{"formula": "Pt3SiGe", "sg": "Cmcm", "xc": "MACE-MPA-0 (machine-learned potential)", "shear modulus (Hill average) [GPa]": 55.50, "Young's modulus (Hill average) [GPa]": 151.1, "highest zone-centre vibration of the computed cell [cm⁻¹]": 334.4, "energy of mixing from Pt3Ge2 and Pt3Si2 in the Cmcm structure [meV/atom]": -14.35, "Poisson's ratio (Hill average)": 0.362, "longitudinal speed of sound in a polycrystal [km/s]": 4.229}
{"formula": "WMoSi4", "sg": "C2/m", "xc": "GGA-PBEsol", "density of states within about 0.2 eV of the Fermi level [states/eV per atom]": 0.086}
{"formula": "RbAgC2N2", "sg": "R-3", "xc": "PET-OMat-S (machine-learned potential)", "energy of formation [eV/atom]": -0.1}
{"formula": "GeSi2C2Sn", "sg": "I-4m2", "xc": "revPBE", "density of states within about 0.4 eV of the Fermi level [states/eV per atom]": 0.114}
{"formula": "CsCuO", "sg": "Cmcm", "case": "(100) surface plane, film thickness 11.8 Å", "xc": "GGA-PBEsol", "surface energy [J/m2]": 0.2}
{"formula": "Y2SSe2", "sg": "P-6m2", "case": "(11-20) surface, 6.6 Å film", "xc": "GGA-PBE", "mean distance to the nearest neighbour [Å]": 2.679, "distance between the film's outermost nuclei [Å]": 4.612, "shortest distance between two atoms [Å]": 2.488}
{"formula": "CoPd", "sg": "Pmmn", "case": "(100) surface, 5.3 Å film", "xc": "GGA-PBEsol", "surface energy [J/m2]": 2.1}
{"formula": "Be3CdS2Te2", "sg": "R3m", "case": "(11-20) surface, 5.9 Å film", "xc": "GGA-PBE", "surface energy [J/m2]": 0.3}
{"formula": "LaLuCO", "sg": "R3m", "case": "(11-20) surface plane, film thickness 7.1 Å", "xc": "GGA-PBEsol", "ionization energy [eV]": 2.7}
{"formula": "InAlP2", "sg": "Pmc2_1", "case": "(010) surface plane, film thickness 20.8 Å", "xc": "PET-OMat-S+D3(BJ) (machine-learned potential)", "surface energy [J/m2]": 0.8}
{"formula": "cobalt monoboride (CoB)", "sg": "Pnma", "xc": "DFT-LDA", "remark": "doubtful", "density of states within about 0.2 eV of the Fermi level [states/eV per atom]": 0.169}
{"formula": "Al8P3As5", "sg": "R3m", "case": "neutral V_{Al} center (site 8 of 8), supercell size: 48 atoms, reference: pure elements", "xc": "LAK", "remark": "doubtful: it includes the strain energy of another functional's geometry", "defect formation energy [eV]": 4.5}
{"formula": "Hf3Ti2CN4", "sg": "R3m", "xc": "GGA-PBE", "density of states within about 0.4 eV of the Fermi level [states/eV per atom]": 0.330}
{"formula": "CdS", "sg": "P63/mmc", "case": "(11-20) surface, 11.5 Å film", "xc": "HSEsol", "ionization energy [eV]": 6.8, "observed": "CdS (P63mc): ionisation energy = 7.21 eV"}
{"formula": "AlBN2", "sg": "Pmc2_1", "case": "(010) surface plane, film thickness 10.1 Å", "xc": "vdW-DF", "ionization energy [eV]": 5.3}
{"formula": "Mo3WSi8", "sg": "Immm", "case": "(010) surface plane, film thickness 7.9 Å", "xc": "r²SCAN", "remark": "doubtful: it includes the strain energy of another functional's geometry", "surface energy [J/m2]": 2.4}
{"formula": "Ge3Si3N8", "sg": "R-3m", "case": "neutral Si vacancy (6-fold site), 28-atom cell, from the pure elements", "xc": "SevenNet-0 (machine-learned potential)", "defect formation energy [eV]": 10.3}
{"formula": "zinc-blende CuCl", "sg": "F-43m", "case": "Se substituting for Cl, 1 in 16", "xc": "GGA-PBEsol", "substitution energy [eV]": 0.7}
{"formula": "L12 TiNi3", "xc": "GGA-PBEsol", "density of states within about 0.2 eV of the Fermi level [states/eV per atom]": 0.492, "mean Fermi velocity [10⁵ m/s]": 1.906}
{"formula": "Al5GaSe6", "case": "isolated sheet", "xc": "r²SCAN", "mean distance to the nearest neighbour [Å]": 2.443, "height between the outermost atoms [Å]": 4.878, "lattice constant a [Å]": 3.759, "lattice constant b [Å]": 19.52, "mean distance from Al to its 4 nearest neighbours [Å]": 2.475}
{"formula": "TaNbCN", "sg": "R3m", "case": "neutral V_{N} center, 28-atom host supercell", "xc": "GGA-PBE", "density of states within about 0.4 eV of the Fermi level [states/eV per atom]": 0.329}
{"formula": "IrPtAl3", "sg": "P3m1", "case": "(11-20) surface plane, film thickness 8.4 Å", "xc": "WC", "remark": "doubtful: it includes the strain energy of another functional's geometry", "surface energy [J/m2]": 1.8}
{"formula": "2H-PbI2", "sg": "P-3m1", "case": "sheet, 1 layer", "xc": "rVV10", "electron affinity [eV]": 4.0}
{"formula": "PbSnSe2", "sg": "R-3m", "case": "(11-20) surface, 4.3 Å film", "xc": "GGA-PBE", "calculated smallest direct gap [eV]": 1.410}
{"formula": "Hf2NbMo3N6", "sg": "P-62m", "xc": "optB88-vdW", "density of states within about 0.4 eV of the Fermi level [states/eV per atom]": 0.292}
{"formula": "fluorite-type cobalt disilicide", "case": "(110) surface plane, film thickness 3.8 Å", "xc": "DFT-LDA", "remark": "doubtful: it includes the strain energy of another functional's geometry", "surface energy [J/m2]": 2.0}
{"formula": "zinc (Zn)", "case": "(0001)-oriented film, film thickness ~7 Å", "xc": "GGA-PBE", "lattice constant a [Å]": 2.633, "mean distance to the nearest neighbour [Å]": 2.633, "height between the outermost atoms [Å]": 5.041}
{"formula": "SnGeSe2", "sg": "Pmc2_1", "xc": "DFT-LDA", "calculated smallest direct gap [eV]": 0.868}
{"formula": "Ta2NbP3", "case": "(10-10)-oriented film, thickness ≈ 10 Å, indexed as {11-20} in the underlying hexagonal cell, Mo substituted for the outermost Ta", "xc": "GGA-PBEsol", "mean distance to the nearest neighbour [Å]": 2.452, "height between the outermost atoms [Å]": 8.174, "distance from a replaced site to the nearest atom of the rest of the film [Å]": 2.370}
{"formula": "CsCl-type ruthenium aluminide", "case": "(110) surface plane, film thickness 8.4 Å", "xc": "revPBE", "work function [eV]": 4.6}
{"formula": "Nb2W2Mo", "sg": "I4/mmm", "case": "neutral W_{Mo} center, supercell size: 25 atoms, reference: pure elements", "xc": "PET-MAD-S 1.6 (machine-learned potential)", "defect formation energy [eV]": 0.2}
{"formula": "SnPtS2Se2", "sg": "C2/m", "xc": "PBE+D3(BJ)", "calculated band gap [eV]": 0.2}